Computed values

Co2Ge2Lu (space group No. 139), +3% uniaxial strain parallel to [001] by MACE-MPA-0 (machine-learned potential) (remark: without LO-TO splitting) => top zone-centre optical mode 258 cm^-1
PtW2 (space group No. 140), in the W2Co lattice by EAM (force field) (remark: without LO-TO splitting) => top zone-centre optical mode 275 cm^-1
EuMn2P2 (space group P-3m1), on the lattice of EuMn2As2 by r2SCAN (remark: doubtful; without LO-TO splitting) => top zone-centre optical mode 253 cm^-1
HgIn2Se2Te2 (space group No. 5) by r2SCAN (remark: without LO-TO splitting) => top zone-centre optical mode 199 cm^-1
SeTe2 (space group P1), +0.5% biaxial strain in the (001) plane by r2SCAN+D3(BJ) (remark: without LO-TO splitting) => top zone-centre optical mode 177 cm^-1
Al2As5GaIn2 (space group No. 160), at a pressure of 1 GPa by r2SCAN (remark: without LO-TO splitting) => top zone-centre optical mode 381 cm^-1
NiCu2Sn (space group P4/mmm) by PBEsol (remark: without LO-TO splitting) => top zone-centre optical mode 226 cm^-1
Al3BNP3 (space group Cm), at 2 GPa by MACE-MPA-0 (machine-learned potential) (remark: without LO-TO splitting) => top zone-centre optical mode 639 cm^-1
BaCuIrZn (space group No. 160) by PBEsol (remark: without LO-TO splitting) => top zone-centre optical mode 233 cm^-1
Al2GaNP2 (space group No. 44) by PBEsol (remark: without LO-TO splitting) => top zone-centre optical mode 694 cm^-1
AsMg2P3Sn2 (space group No. 5) by PET-MAD-S 1.6 (machine-learned potential) (remark: without LO-TO splitting) => top zone-centre optical mode 348 cm^-1
Ag2ZnGeS4 (space group I-42m) by HSE06 (remark: without LO-TO splitting) => top zone-centre optical mode 383 cm^-1
CrNZr (space group No. 129) by r2SCAN (remark: without LO-TO splitting) => top zone-centre optical mode 541 cm^-1
InSSbSe2 (space group No. 156), applied [11-20]–[1-100] shear of +1.5% by PET-OMAD-S+D3(BJ) (machine-learned potential) (remark: without LO-TO splitting) => top zone-centre optical mode 236 cm^-1
Ti3ZnAl2 (space group Cmmm) by PET-OMAD-S (machine-learned potential) (remark: without LO-TO splitting) => top zone-centre optical mode 320 cm^-1
antiperovskite Ca3SnO (space group Pm-3m) by r2SCAN (remark: without LO-TO splitting) => top zone-centre optical mode 298 cm^-1